Simulation summary

According to DFT-r2SCAN, AsCa$_2$Cu$_2$P in #187 has an a of 4.087 Å and a cell length c of 7.918 Å. At the DFT-r2SCAN level, the (010) surface of ZrTiPt2Si2 in Pmc21 (7.4 Å film) shows a surface energy per unit area of 2.3 J m⁻². At the DD-PBE0 level, the neutral Vac$_{\mathrm{O}}$ defect (next to 2 B) in B$_6$Ba$_2$O$_{12}$Pb in #148 (42-atom cell) shows a calculated widest DOS gap near the Fermi level E$_F$ of 6.287 eV and a calculated occupied-unoccupied gap of 6.287 eV. According to DFT (LDA), the Ge$_{\mathrm{Ga}}$ defect (site 4 of 4) in ordered Ga$_{0.7}$Al$_{0.3}$ in #2 (1 in 28) (remark: doubtful: the cells may differ in a second way, such as a distortion that only some of them made, so their differences needn't come from the stated change) has an electronic DOS in a window of about ±0.4 eV centered on the Fermi energy of 0.364 states/eV per atom. At the mBEEF level, AlGaPSb in #8 shows an electron band mass of 0.24 m_e. According to DFT-r2SCAN, the (11-20) surface of BaMgAu2Al2 in P-3m1 (6.7 Å film) has an E$_{vac}$ − E$_F$ of 3.6 eV. At the DFT-PBEsol level, the Ba$_{\mathrm{Gd}}$ defect (18-fold site) in As$_7$Gd$_2$Ni$_{12}$ in #174 (1 in 4) shows an energy of substitution of 2.1 eV. According to r²SCAN+SOC, Ir$_3$Mg$_2$Zn$_6$ (1 0 0) in #12 (8.6 Å film) has an electronic DOS in a window of about ±0.2 eV centered on the Fermi energy of 0.460 states/eV per atom. According to DFT-PBEsol, Al$_5$Fe$_2$Ti (1 0 0) in #139 (9.8 Å film) has an electronic DOS in a window of about ±0.2 eV centered on the Fermi energy of 0.897 states/eV per atom, a spin polarization around the Fermi energy of -33.35 % and a largest single-site spin moment (m$_{max}$) of 2.234 μ_B. At the DFT-PBEsol level, Cu$_2$HfSe$_4$Tl$_2$ (0 1 0) in #12 (5.8 Å film) shows a calculated E$_{gap}$ of 0.5 eV. According to DFT-HSE06, Au$_3$Y in #59 (remark: doubtful: it includes the strain energy of another functional's geometry) has a formation energy of -0.7 eV per atom. According to DFT (LDA), the Al$_{\mathrm{Zn}}$ defect (site 2 of 5) in MgTe$_6$Zn$_5$ in #156 (1 in 15) (remark: doubtful: it includes the strain energy of another functional's geometry) has an energy of substitution of 0.8 eV. According to DFT-PBEsol, the Cl$_{\mathrm{Se}}$ defect (site 1 of 3) in ordered Hg$_{0.25}$Zn$_{0.75}$Se in #31 (1 in 16) has a calculated occupied-unoccupied gap of 0.000 eV. According to DFT-r2SCAN, plutonium trichloride (0001) in #176 (8.3 Å film) has a total magnetic moment per atom of 1.2 μ_B/atom. According to DFT-PBEsol, InGa2AlSe6 in C2/c has an aggregate shear-wave velocity V$_S$ of 2.119 km s⁻¹ and a θ$_D$ from the mean sound velocity of 246.2 K. According to DFT-HSE06, Co$_2$Hf$_3$Si$_4$ in #12 has a formation energy of -0.7 eV per atom.